Computed values

formula & space group & theory & result \\
\hline
As3 Bi4 Ga2 In5 & R3m, No. 160 & AM05 & density of states within about 0.4 eV of the Fermi level 0.135 states/eV per atom \\
Al2 In3 Sb6 Ti1 & Pmm2, No. 25 & N12 & density of states within about 0.4 eV of the Fermi level 0.334 states/eV per atom; spin polarisation near the Fermi level 55.06 %; largest spin moment on one atom 0.720 μB \\